| Crystal | Space group | System | measured | Functional | Remark | Magnetic moment [μB/atom] |
|---|---|---|---|---|---|---|
| cubic CrMn2Ni | Fm-3m | - | - | GGA-PBEsol | doubtful | 1.02 |
| tetragonal MnZnO2 | P-4m2 | - | - | LDA | - | 1.24 |
| orthorhombic WRuCoNi | Pmmm | +3% equibiaxial strain in (001) | - | rev-vdW-DF2 | - | 0.15 |
| cubic RhCu2 | Fd-3m | - | - | AM05 | - | 0.17 |
| orthorhombic Ti3Zn2Cd | Cmmm | - | - | r²SCAN | - | 0.49 |
| L12 MnNi3 | Pm-3m | -0.8% equibiaxial strain in (001) | unstrained MnNi3 (Cu3Au type, Pm-3m): saturation moment per atom 1.1 μB (0 K, ordered) | r²SCAN | - | 1.39 |
| tetragonal CsLiMnTe2 | I-4m2 | +1.6% equibiaxial strain in (001) | - | r²SCAN | not the ground state | 1.00 |
| rhombohedral KDyTe2 | R-3m | - | - | GGA-PBEsol | - | 1.23 |
| tetragonal CoCuAl2 | P4/mmm | in the TiCuAl2 lattice | - | r²SCAN | - | 0.30 |
| cubic Ti3AuN | Pm-3m | +3% equibiaxial strain in (001) | - | r²SCAN | - | 0.22 |
| tetragonal MoO2 | - | - | - | PBEsol+SOC | - | 0.64 |
| Zr2MnB4 | Immm | - | - | r²SCAN+rVV10 | - | 0.37 |